First-principles data

Formula & Symmetry & Case & Theory & Remark & Result & measured \\
\hline
GeTa₂O₆ & Cc & temperature: 600 K & r²SCAN & - & lattice thermal conductivity κ_L in the a direction 2.4 W/(m·K); lattice thermal conductivity along [010] 2.9 W/(m·K); lattice thermal conductivity along the c axis 3.8 W/(m·K) & - \\
ZnMnC₂O₆ & R3̄ & - & r2SCAN+U & - & maximum phonon frequency 1559 cm-1; highest longitudinal-optic mode frequency at the Brillouin zone centre 1559 cm-1; ⟨ω_ph⟩ 555 cm-1; Debye temperature from the mean lattice vibrational frequency 1065 K; largest gap in the phonon spectrum 312 cm-1; zero-point vibrational energy 103.2 meV atom⁻¹ & - \\
layered perovskite strontium pyroniobate & Cmc2₁ & positive charge carriers (holes) & r2SCAN + SOC & - & S at carrier concentration 1e+18 cm⁻³ and T = 900 K 816 uV/K; S at carrier concentration 1e+19 cm⁻³ and T = 900 K 618 uV/K; S at carrier concentration 1e+20 cm⁻³ and T = 900 K 420 uV/K; S at carrier concentration 1e+21 cm⁻³ and T = 900 K 227 uV/K & - \\
Lu₂GeO₅ & P2₁/c & - & r²SCAN & - & root-mean-square displacement of Lu along one axis at 0 K 0.030 angstrom; root-mean-square displacement of Ge along one axis at 0 K 0.034 angstrom; root-mean-square displacement of O along one axis at 0 K 0.056 angstrom & - \\
ordered AlSb₀.₂₅As₀.₇₅ & P4̄3m & - & r2SCAN + SOC & The undoped crystal's own electrons and holes change the coefficient by 10 μV/K or more up to 10¹⁸ per cm³ at 900 K, and the second set's often at heavier doping and lower temperature too. Those values hang on the gap, and on giving electrons and holes the same relaxation time. r2SCAN usually makes a gap too narrow. HSE06 gives these bands a gap of 1.21 eV & intrinsic electrical conductivity divided by the relaxation time at 600 K 0.00031 ×10¹⁸ per Ω m s; intrinsic electrical conductivity divided by the relaxation time at 900 K 0.013 ×10¹⁸ per Ω m s & - \\
CASN & P2₁ & - & r²SCAN & signs depend on the cell's orientation & NLO coefficient d22 -2.02 pm/V; NLO coefficient d23 1.18 pm/V; NLO coefficient d16 1.07 pm/V; NLO coefficient d14 -0.48 pm/V & - \\
ordered Na₀.₅Li₀.₅AlTe₂ & I4̄ & - & r2SCAN+rVV10 & - & first moment of the normalized sodium partial phonon density of states 157 cm-1; first moment of the normalized lithium partial phonon density of states 249 cm-1; first moment of the normalized aluminum partial phonon density of states 284 cm-1; first moment of the normalized tellurium partial phonon density of states 93 cm-1 & - \\
antimony sulfobromide & Pnma & temperature: 300 K & r2SCAN+rVV10 & - & upper cut-off frequency enclosing 50% of the integrated spectral thermal conductivity κ(ω) 40 cm-1; upper cut-off frequency enclosing 90% of the integrated spectral thermal conductivity κ(ω) 102 cm-1 & - \\
copper(I) tetrathiomolybdate & P4̄2m & n-type conduction & HSE06 + SOC & - & S at carrier concentration 1e+18 cm⁻³ and T = 900 K -754 uV/K; S at carrier concentration 1e+19 cm⁻³ and T = 900 K -556 uV/K; S at carrier concentration 1e+20 cm⁻³ and T = 900 K -359 uV/K; S at carrier concentration 1e+21 cm⁻³ and T = 900 K -174 uV/K & - \\
InWO4 & Cmmm & - & r2SCAN+U & - & O a-axis RMS displacement at 298 K 0.076 angstrom; root-mean-square displacement of oxygen atoms along b at 298 K 0.082 angstrom; rms vibrational amplitude of oxygen in the c direction at 298 K 0.067 angstrom & - \\
Ca₄N₂Se & Cmcm & - & r²SCAN & - & average longitudinal optical (LO) phonon energy 43 meV & - \\
Ca3P3N7 & P2/c & at 300 K & r²SCAN & - & upper cut-off frequency enclosing 50% of the integrated spectral thermal conductivity κ(ω) 103 cm-1; upper cut-off frequency enclosing 90% of the integrated spectral thermal conductivity κ(ω) 592 cm-1 & - \\
silver subfluoride (Ag₂F) & P3̄m1 & - & r²SCAN & - & high-energy cut-off of the phonon spectrum 34 meV & - \\
CaSnP₂O₈ & C2/m & - & r²SCAN & - & cell volume per atom 13 Å³ per atom & - \\
Ta₂SnO₆ & C2/c & positive charge carriers (holes) & HSE06 + SOC & - & S at carrier concentration 1e+18 cm⁻³ and T = 900 K 684 uV/K; S at carrier concentration 1e+19 cm⁻³ and T = 900 K 486 uV/K; S at carrier concentration 1e+20 cm⁻³ and T = 900 K 289 uV/K; S at carrier concentration 1e+21 cm⁻³ and T = 900 K 108 uV/K & - \\
ZnCu₂GeSe₂S₂ & Fmm2 & temperature: 300 K & r²SCAN & - & phonon thermal conductivity 6.5 W/(m·K); lattice thermal conductivity κ_l in the absence of isotopic disorder 6.6 W/(m·K); lattice thermal conductivity of a polycrystal with 100 nm grains 2.9 W/(m·K); lattice thermal diffusivity 3.4 mm²/s; ρc_v 1.91 MJ/(m³ K); heat-capacity-weighted anharmonic phonon linewidth as a percentage of frequency 2.3 & - \\
RuNbSb half-Heusler & - & - & r²SCAN & - & average longitudinal optical (LO) phonon energy 36 meV & - \\
MoZnSr₂O₆ & Fm3̄m & positive charge carriers (holes) & r2SCAN + SOC & - & S at carrier concentration 1e+18 cm⁻³ and T = 900 K 823 uV/K; S at carrier concentration 1e+19 cm⁻³ and T = 900 K 625 uV/K; S at carrier concentration 1e+20 cm⁻³ and T = 900 K 427 uV/K; S at carrier concentration 1e+21 cm⁻³ and T = 900 K 228 uV/K & - \\
Bi12FeO20 & I222 & - & r2SCAN+U & - & root-mean-square displacement of Bi along one axis at 298 K 0.100 angstrom; root-mean-square displacement of Fe along one axis at 298 K 0.089 angstrom; root-mean-square displacement of O along one axis at 298 K 0.116 angstrom & - \\
Mg₂SrSb₂ & P3̄m1 & - & r2SCAN + SOC & The undoped crystal's own electrons and holes change the coefficient by 10 μV/K or more up to 10¹⁸ per cm³ at 900 K, and the second set's often at heavier doping and lower temperature too. Those values hang on the gap, and on giving electrons and holes the same relaxation time. r2SCAN usually makes a gap too narrow. HSE06 gives these bands a gap of 1.27 eV & n_i(600 K) 1e+15 cm⁻³; n_i(900 K) 7.8e+16 cm⁻³ & - \\
K-jarosite (KFe₃S₂O₁₄H₆) & - & - & r2SCAN+U & - & ΔE_hull 0.0 meV atom⁻¹; D_calc 3.12 g/cc & density 3.2 g/cm³ (jarosite) \\
CoS₆F₂ & P1̄ & - & r2SCAN+rVV10 and HSE06 & has imaginary modes & ion-clamped dielectric constant 4.40; index of refraction 2.10; double refraction 0.357; normal-incidence reflectivity from ε_∞ 0.126; α_e 20.4 Å³ per formula unit; largest ω_LO among the polar modes 490 cm-1 & - \\
SnAuYS₃ & Pnma & - & r²SCAN & without LO-TO splitting & ω_max(Γ) 365 cm-1 & - \\
3R-tungsten disulphide & R3m & temperature: 300 K & r2SCAN+rVV10 & - & cubic-to-harmonic force ratio in percent at classical thermal displacements 11; % of heat-carrying phonon scattering from 4ph processes 6; percentage of κ_lat carried by phonon coherences 0.00 & - \\
Ti₂Y₂O₅Te₂ & I4/mmm & - & r2SCAN+rVV10 & - & F_vib(50 K) 52 meV atom⁻¹; F_vib(100 K) 49 meV atom⁻¹; F_vib(200 K) 36 meV atom⁻¹; F_vib(298 K) 14 meV atom⁻¹; F_vib(600 K) -91 meV atom⁻¹; F_vib(1000 K) -288 meV atom⁻¹ & - \\
SrGe₃S₄ & Pm & - & r²SCAN & without LO-TO splitting & ω_max(Γ) 356 cm-1 & - \\
potassium iodate & R3c & - & r²SCAN & - & highest electromechanical coupling k² in the thickness-shear mode 20.3 %; maximum effective transverse piezoelectric stress constant of a clamped thin film 0.58 C m⁻²; highest piezoelectric harvester figure of merit 2.2 GPa & - \\
Zn3InAlSe6 & R3 & electrons & r2SCAN + SOC & - & S at carrier concentration 1e+18 cm⁻³ and T = 300 K -277 uV/K; S at carrier concentration 1e+19 cm⁻³ and T = 300 K -110 uV/K; S at carrier concentration 1e+20 cm⁻³ and T = 300 K -29 uV/K & - \\
CdGeAsP & I2₁2₁2₁ & - & r²SCAN & without LO-TO splitting & ω_max(Γ) 355 cm-1 & - \\
RuSeS & P213 & - & r²SCAN & - & F_vib(50 K) 47 meV atom⁻¹; F_vib(100 K) 46 meV atom⁻¹; F_vib(200 K) 35 meV atom⁻¹; F_vib(298 K) 16 meV atom⁻¹; F_vib(600 K) -85 meV atom⁻¹; F_vib(1000 K) -276 meV atom⁻¹ & - \\
Co₂Na₅S₄Br & I4mm & temperature: 300 K & r²SCAN & - & upper cut-off frequency enclosing 50% of the integrated spectral thermal conductivity κ(ω) 41 cm-1; upper cut-off frequency enclosing 90% of the integrated spectral thermal conductivity κ(ω) 131 cm-1 & - \\
Cu₄EuAs₂ & R3̄m & - & r²SCAN & - & ΔH_f -0.4 eV per atom & - \\